{"compound": "baddeleyite-type hafnia", "system": "Sn_Hf–C_O, O site with 4 Hf ligands, mean bond length 2.20 Å, net spin moment 1 μB when the charge is -1 and 0 μB when it is -2", "method": "r2SCAN meta-GGA", "remark": "one charge is never the lowest (negative U); such values missed their lab check", "reorganization energy in charge state -1, from the optimized geometry of charge state -2 [eV]": 0.91, "dimensionless Huang–Rhys coupling constant S for the defect relaxing in charge state -1 from its charge -2 geometry": 24, "ħΩ (charge -1, -1/-2 configuration coordinate) [meV]": 30, "reorganization energy in charge state -2, from the optimized geometry of charge state -1 [eV]": 0.93, "dimensionless Huang–Rhys coupling constant S for the defect relaxing in charge state -2 from its charge -1 geometry": 24, "ħΩ (charge -2, -1/-2 configuration coordinate) [meV]": 32}
{"compound": "α-cristobalite SiO2(101) with 4.9 single silanols per nm²", "system": "O atom (in HORu; bonded to H and Ru; accepting an H bond from O) of the adsorbed product of the step O-Ru(C5H5)* + H2O + H2O → O-Ru(OH)* + CpH + H2O (earlier: RuCp2 binds at O-H and loses Cp as CpH), coverage 0.61 per nm²", "method": "r2SCAN ΔSCF on r2SCAN+rVV10 geometries", "remark": "not checked against measurements; the product may have lower forms", "ΔEB(O 1s) relative to O bound to 2 H in H2O(g) [eV]": -2.92, "O 1s initial-state shift vs. O bound to 2 H in H2O(g) [eV]": -0.02, "final-state contribution to the O 1s core-level shift relative to O bonded to 2 H in gas-phase H2O [eV]": -2.90}